Simulation summary

formula, system, theory, remark, enthalpy relative to the separated reactants at 298 K [kJ/mol]
reactant complex of the gas-phase protolysis Ir(MeCp)(cod) + CH3OH → Ir(CH3O)(cod) + MeCpH, "singlet; MeCpH: 1-methylcyclopentadiene, cod: 1,5-cyclooctadiene", ωB97M-V//ωB97X-D3(BJ), not checked against measurements, -29.4
reactant complex of the gas-phase reaction Si(CH3)2(N(CH3)2)2 + cyclo[OSiH2OSiH2] → Si(CH3)2(N(CH3)2)(OSiH2OSiH2N(CH3)2), singlet; second reactant: a molecular model of a siloxane ring of two Si; surface modeled: silica, PW6B95-D3(BJ)//ωB97X-D3(BJ), not checked against measurements, -60.2
reactant complex of the gas-phase abstraction Ru(EtCp)(dmpd) + CH3 → Ru(cyclo[C(CHCH3)CHCHCHCH])(dmpd) + CH4, "doublet; dmpd: 2,4-dimethylpentadienyl", PW6B95-D3(BJ)//ωB97X-D3(BJ), not checked against measurements, -2.6
the product complex of the gas-phase ligand exchange TaF5 + SiH2Cl2 → TaClF4 + SiH2ClF, singlet, ωB97M-V//ωB97X-D3(BJ), not checked against measurements, -49.6
the reactant complex of the gas-phase abstraction ZrCl4 + SiCl3 → ZrCl3 + SiCl4, doublet, ωB97M-V//ωB97X-D3(BJ), not checked against measurements, -18.3
pre-reaction complex of the gas-phase reaction HfCl4 + SiH(NH2)3 → HfHCl3 + SiCl(NH2)3, singlet; second reactant: a molecular model of a hydride on nitride; surface modeled: silicon nitride, PBE0-D3(BJ)//ωB97X-D3(BJ), not checked against measurements, -146.3
"reactant-side complex (gas-phase ligand exchange, MoCl4 + SiH2I2 → MoCl3I + SiH2ClI)", triplet electronic state, r2SCAN-D4//ωB97X-D3(BJ), not checked against measurements, -10.9
reactant complex of the gas-phase reaction Hf(CH3O)3Cp + SiF(OH)(OSiH3)2 → Hf(OSiF(OSiH3)2)(CH3O)2Cp + CH3OH, singlet; second reactant: a molecular model of a silanol beside a fluoride; surface modeled: silica, r2SCAN-D4//ωB97X-D3(BJ), not checked against measurements, -55.8